First-principles data

Q: What does PBEsol give for Na2ZnHfSeS3 (Cm) (remark: without LO-TO splitting)?
A: The top zone-centre optical mode is 359 cm^-1.